Ba2CaSe3 (Fddd) was studied in r2SCAN+rVV10, where its field gradient Vzz (Ca) equals 0.39 ×10²¹ V/m², its field gradient's asymmetry (Ca) equals 0.34, its quadrupole coupling size (Ca) equals 0.384 MHz and its highest NQR line (Ca) equals 0.081 MHz.

Within r2SCAN, cubic ScFe₄In (F-43m, #216) is found to have a field gradient Vzz (Sc) of 0.00 ×10²¹ V/m², a field gradient Vzz (Fe) of -8.33 ×10²¹ V/m², a field gradient's asymmetry (Fe) of 0.00 and a field gradient Vzz (In) of 0.00 ×10²¹ V/m².

monoclinic Nb₆W₂Mo (C2/m, #12) was studied in r2SCAN, where its field gradient Vzz (W) equals 3.40 ×10²¹ V/m², its field gradient's asymmetry (W) equals 0.33, its field gradient Vzz (Mo) equals -3.86 ×10²¹ V/m², its field gradient's asymmetry (Mo) equals 0.45, its quadrupole coupling size (Mo) equals 2.05 MHz and its highest NQR line (Mo) equals 0.595 MHz.

triclinic Li₅Ni₃Ti₂O₁₀ (P-1, #2) was studied in r2SCAN+U, where its field gradient Vzz (Ti) equals 2.15 ×10²¹ V/m², its field gradient's asymmetry (Ti) equals 0.78, its quadrupole coupling size (Ti) equals 12.8 MHz and its highest NQR line (Ti) equals 2.57 MHz.

Within r2SCAN+rVV10, Cs4LaCe3S8 (R-3m) is found to have a field gradient Vzz (La) of 6.89 ×10²¹ V/m², a field gradient's asymmetry (La) of 0.00, a quadrupole coupling size (La) of 34.3 MHz and a highest NQR line (La) of 7.35 MHz.

CsZn2HP2O8 (Cmce) was studied in r2SCAN, where its field gradient Vzz (P) equals 2.03 ×10²¹ V/m² and its field gradient's asymmetry (P) equals 0.09.

trigonal TlCdTeCl (P3m1, #156) was studied in r2SCAN+rVV10, where its field gradient Vzz (Cl) equals 7.21 ×10²¹ V/m², its field gradient's asymmetry (Cl) equals 0.00, its quadrupole coupling size (Cl) equals 14.2 MHz and its highest NQR line (Cl) equals 7.12 MHz.

Within r2SCAN, monoclinic Mn₃RhAs₄ (P2/m, #10) is found to have a field gradient Vzz (Rh) of -1.29 ×10²¹ V/m² and a field gradient's asymmetry (Rh) of 0.84.

Within r2SCAN+rVV10, rhombohedral CsRb₂Ag₃Sb₂ (R-3m, #166) is found to have a field gradient Vzz (Cs) of -2.11 ×10²¹ V/m², a field gradient's asymmetry (Cs) of 0.00, a quadrupole coupling size (Cs) of 0.175 MHz, a highest NQR line (Cs) of 0.037 MHz, a field gradient Vzz (Rb) of 3.35 ×10²¹ V/m² and a field gradient's asymmetry (Rb) of 0.00.

Within r2SCAN, rhombohedral V₃Mn (R-3m, #166) is found to have a field gradient Vzz (Mn) of -0.45 ×10²¹ V/m², a field gradient's asymmetry (Mn) of 0.00, a quadrupole coupling size (Mn) of 3.58 MHz and a highest NQR line (Mn) of 1.07 MHz.

monoclinic Ca₉Fe₂N₈ (C2/m, #12) was studied in r2SCAN, where its field gradient Vzz (Fe) equals -3.17 ×10²¹ V/m² and its field gradient's asymmetry (Fe) equals 0.34.

monoclinic Rb₂Sn₂S₅ (C2/c, #15) was studied in r2SCAN+rVV10, where its field gradient Vzz (Rb) equals -2.86 ×10²¹ V/m², its field gradient's asymmetry (Rb) equals 0.75, its quadrupole coupling size (Rb) equals 9.23 MHz, its highest NQR line (Rb) equals 5.03 MHz, its field gradient Vzz (Sn) equals -6.20 ×10²¹ V/m² and its field gradient's asymmetry (Sn) equals 0.30.

rhombohedral K₄AgU₃S₈ (R-3m, #166) was studied in r2SCAN+rVV10, where its field gradient Vzz (Ag) equals 2.64 ×10²¹ V/m² and its field gradient's asymmetry (Ag) equals 0.00.

trigonal TlRhMo₂O₈ (P-3m1, #164) was studied in r2SCAN, where its field gradient Vzz (Tl) equals -9.47 ×10²¹ V/m², its field gradient's asymmetry (Tl) equals 0.00, its field gradient Vzz (Rh) equals -0.81 ×10²¹ V/m², its field gradient's asymmetry (Rh) equals 0.00, its field gradient Vzz (Mo) equals 0.92 ×10²¹ V/m² and its field gradient's asymmetry (Mo) equals 0.00.

Within r2SCAN, tetragonal BaCu₅GaP₂ (P4/mmm, #123) is found to have a field gradient Vzz (Ba) of -5.18 ×10²¹ V/m², a field gradient's asymmetry (Ba) of 0.00, a quadrupole coupling size (Ba) of 29.5 MHz, a highest NQR line (Ba) of 14.8 MHz, a field gradient Vzz (P) of 4.11 ×10²¹ V/m² and a field gradient's asymmetry (P) of 0.00.

monoclinic Ba₆In₂O (P2₁/c, #14) was studied in r2SCAN, where its field gradient Vzz (In) equals -2.77 ×10²¹ V/m², its field gradient's asymmetry (In) equals 0.59, its quadrupole coupling size (In) equals 51.7 MHz, its highest NQR line (In) equals 8.37 MHz, its field gradient Vzz (O) equals -0.22 ×10²¹ V/m² and its field gradient's asymmetry (O) equals 0.91.